DFT results

Within DFT-HSE06, Ge on Si's site in α-quartz SiO2 (space group P3221) (net spin 0 μB at charge 0 and 1 μB at charge -1) (remark: the same atoms are lower as another defect; such energies were too low in their lab check) is found to have a vertical defect-to-conduction-band transition energy, initial charge -1 of 3.38 eV and an Eem^vert (h⁺ capture, initial q = -1) of 4.45 eV.
Within DD-r2SCAN, Br on O's site in alpha-Al2O3 (space group R-3c) (net spin 0 μB at charge +1 and 1 μB at charge 0) (remark: one charge is never the lowest (negative U); such values missed their lab check) is found to have a vertical defect-to-conduction-band transition energy, initial charge 0 of 4.32 eV and an Eem^vert (h⁺ capture, initial q = 0) of 5.83 eV.
Sn on Hf's site next to a vacancy of O in monoclinic HfO2 (space group P21/c) (on the O site with 3 Hf neighbours at a mean 2.08 Å, net spin 1 μB at charge -1 and 0 μB at charge -2) was studied in HISS (remark: such values missed their lab check), where its vertical defect-to-conduction-band transition energy, initial charge -2 equals 1.61 eV.
Within DFT-HSE06, W on Hf's site in HfZrO4 (space group Pc) (net spin 2 μB at charge 0 and 3 μB at charge -1) (remark: such energies were too low in their lab check) is found to have a vertical defect-to-conduction-band transition energy, initial charge -1 of 2.27 eV.